Computed values

Within r2SCAN meta-GGA, the La_Zr + Zr_La antisite pair in La2ZrS5 (#62) (charge: 0) is found to have a close anti-site pair energy of 1.75 eV. Within r2SCAN with HSE06 band edges, Mg on In's site in ZnInGaO4 (Cmcm) (remark: further charges may be stable) is found to have an unpaired-electron count n_unp at a net charge of 0 of 1 and an unpaired-electron count n_unp at a net charge of -1 of 0.00. The (10-11) surface of GaRhF6 (R-3) (ending in half a plane of Ga over F, from the bulk band edges) was studied in r2SCAN meta-GGA, where its electron affinity χ equals 4.83 eV. The point defect V_Rb in Cs2RbInP2 (#72) (growth conditions most conducive to defect formation) was studied in r2SCAN+rVV10 with HSE06 band edges, where its E_f(q = +1, EF = E_VBM) equals 0.87 eV, its E_f(q = 0, EF = E_VBM) equals 0.82 eV and its E_f(q = -1, EF = E_VBM) equals 1.32 eV. Within r2SCAN meta-GGA, a self-trapped electron in InF3 (R-3c) (remark: no self-trapped carrier was found) is found to have an energy gain of the trapped state over the delocalized state of 0.00 eV. The point defect H_i in BaTaF7 (#205) (growth conditions most conducive to defect formation) was studied in r2SCAN with HSE06 band edges, where its defect formation energy at mid-gap equals 0.28 eV. Within r2SCAN meta-GGA, the (001) surface of Rb2Gd4Cu4S9 (#12) (top layer S, then Gd, from the bulk band edges) is found to have an electron affinity χ of 3.15 eV. The (101) surface of RbGdTe4 (#125) (top layer Te, then Te and RbGd) was studied in r2SCAN+rVV10, where its onset of empty surface states below the bulk CB edge equals 0.29 eV and its isotropic surface stress f (tensile positive) equals 0.0 N/m. Within HSE06 hybrid DFT, the (100) surface of Dy2Be2GeO7 (P-421m) (ending in O over Dy, from the bulk band edges) (remark: 4f levels left out) is found to have an electron affinity χ of 0.93 eV. The point defect V_F in tetragonal MgF2 was studied in DD-RSH-CAM, where its zero-phonon line (ZPL) for hole capture at q = 0 equals 10.47 eV, its E_rel (h⁺ capture at q = 0) equals 2.16 eV, its mean phonon energy ħω for hole capture at q = 0 equals 55 meV, its Huang–Rhys factor (lower bound) for hole capture in the 0 charge state equals 39.6, its classical barrier ΔEb for non-radiative hole capture in the 0 charge state equals 7.98 eV and its vertical emission energy for radiative hole capture by the 0 state equals 8.31 eV. Within r2SCAN meta-GGA, the (11-20) surface of hexagonal perovskite BaVS3 (top layer S, then BaVS) is found to have a workfunction of 4.86 eV. Mn on Mg's site in Mg2TeSe (P3m1) (site 1b at 1/3 2/3 0.46) was studied in r2SCAN+rVV10 with HSE06 band edges, where its (+1/0) thermodynamic transition level above the valence band edge equals 0.21 eV and its (+1/0) thermodynamic transition level below the conduction band edge equals 2.45 eV. The point defect V_O in hexagonal Y(OH)3 was studied in HSE06 hybrid DFT (remark: further charges may be stable), where its (+2/0) thermodynamic transition level above the valence band edge equals 3.02 eV and its (+2/0) thermodynamic transition level below the conduction band edge equals 2.53 eV. The point defect La_Ca in ordered Sr0.5Ca0.5O (#141) was studied in r2SCAN with HSE06 band edges (remark: further charges may be stable), where its (+1/0) thermodynamic transition level above the valence band edge equals 5.00 eV and its (+1/0) thermodynamic transition level below the conduction band edge equals 0.02 eV. Within HSE06 hybrid DFT, the point defect Al_Cu in AgCuAl2Se4 (#121) (remark: further charges may be stable) is found to have a (+2/0) thermodynamic transition level above the valence band edge of 1.48 eV and a (+2/0) thermodynamic transition level below the conduction band edge of 0.27 eV. Within r2SCAN meta-GGA, the (011) surface of LiEu2IrO6 (#14) (top layer half a layer of Li, then O) is found to have a workfunction of 3.68 eV.